ordered CdSe0.25Te0.75 (space group Pc), substitutional S impurity at the Te site (STe) (site 2 of 3), on 1 of 12 sublattice sites
functional: DFT-r2SCAN
cell length a: 7.817 angstrom
unit cell dimension b: 9.104 angstrom
c-axis lattice parameter: 7.818 angstrom
mean dopant-site bond length (CN = 4): 2.590 angstrom
relative change in mean atomic volume: -1.997 %

(1 0 0)-oriented Au5Pd4 surface (space group I4/mmm), slab thickness = 12.8 Å
functional: EAM (force field)
surface energy γ: 1.4 J/m²

AgO6RuSr2 (space group R3), substitutional Eu impurity at the Sr site (EuSr) (6-fold site), on 1 of 8 sublattice sites
functional: DFT-r2SCAN
net spin magnetic moment per cell: 11 μ_B
maximum site-projected spin moment: 6.210 μ_B

rock-salt CTi (space group Fm-3m), substitutional S impurity at the C site (SC), on 1 of 27 sublattice sites
functional: MS0
remark: doubtful: it includes the strain energy of another functional's geometry
energy of substitution: -0.3 eV